Computed values

r2SCAN+rVV10 run on cesium lutetium mercury telluride (CsLuHgTe3) in Cmcm finished: net magnetization = 0.00 μB/atom
r²SCAN run on 1T-PdSe2 in P-3m1 finished: net magnetization = 0.00 μB/atom
r²SCAN run on Fe48ZnSn15 in Fmm2 finished: net magnetization = 1.99 μB/atom
r²SCAN run on CsCl-type LaMg finished: net magnetization = 0.00 μB/atom